Simulation summary

Task: estimate the r2SCAN+rVV10//rev-vdW-DF2 result for the NiSi(010) surface step SiH2I2(ad) → SiHI2(ad) + H(ad) (Ni/Si-terminated, cell edges b < a < c) (remark: the same calculation in rev-vdW-DF2 missed its lab check).
Answer: forward barrier Ea,fwd, referenced to the adsorbed reactant 0.09 eV and saddle-point energy with respect to the gaseous reactant -1.39 eV